Simulation summary

At the PET-OMAD-S (machine-learned potential) level, In2GaAs3 (P3m1) shows a mean atomic volume of 26.4 A^3/atom.
According to PBEsol+D3(BJ), the (1 1 0) surface of cubic AlSb (F4̄3m, No. 216) (film thickness 8.8 Å) has a theoretical energy gap of 0.70 eV. Experimentally, bulk AlSb (sphalerite, F-43m) has a band gap of 1.6 eV (298 K).
At the PBE+D3(BJ) level, the (101̄0) surface of hexagonal Cd₃Se₂Te (P6₃mc, No. 186) (film thickness 11.4 Å) (remark: doubtful: it includes the strain energy of another functional's geometry) shows a surface energy of 0.35 J m⁻².
According to PBEsol, the (1 1 0) surface of tetragonal RuIr (P4/mmm, No. 123) (film thickness 3.8 Å) has a surface energy of 3.44 J m⁻².
According to PBE, the (0 0 1) surface of MnP-type RhGe (film thickness 13.0 Å) has an average nearest-neighbour interatomic distance of 2.473 Å, a slab thickness between the outermost nuclei of 11.72 Å and a closest atom–atom distance of 2.453 Å.
According to LDA, a sheet of H4MgMnO4 (remark: not the ground state; doubtful: it includes the strain energy of another functional's geometry) has a mixing energy relative to isostructural H₂MgO₂ and H₂MnO₂ sheets of 1.409 meV per atom.
At the PW91 level, a neutral Li vacancy in Li2O (Fm-3m) (48-atom cell, Li-rich) (remark: doubtful: it includes the strain energy of another functional's geometry) shows an E_form of 3.55 eV.
According to PBEsol, the (112̄0) surface of rhombohedral Ga₂NP (R3m, No. 160) (film thickness 5.3 Å) has a conduction band minimum below the vacuum level of 4.53 eV.